DFT results

Mo4Ru5Al [P4/mmm] / PET-OMat-S (machine-learned potential) / bulk modulus 252 GPa
Co4Ni3Ga [I4/mmm, No. 139], -0.5% biaxial strain parallel to (001) / PET-OMat-S (machine-learned potential) / energy relative to the unstrained cell 0.463 meV/atom / mean in-plane stress, positive in tension -1.357 GPa